Computed values

compound	system	theory	remark	transition level above valence band of Si0.25Ge0.75 (-2/-3) [eV]
a Ge vacancy near the interface of SiO2 on relaxed Si0.25Ge0.75(001)	4.7 Å into the Si0.25Ge0.75 from interface 2, at a site bonded to 3 Ge + 1 Si	HISS	one site in one model; one charge is only metastable; includes a wider rearrangement of the stack; not converged with the cell's size; a broken-symmetry spin state; the same calculation in HSE06 missed its lab check	1.19